Simulation summary

Na4Ga3Si3O12Br (P-43n, No. 218) by r²SCAN -> bulk over shear modulus 2.44, longitudinal sound speed 5.59 km/s, transverse sound speed 2.88 km/s, mean sound speed 3.22 km/s, Debye temperature 382 K, minimum lattice thermal conductivity 1.0 W/(m K)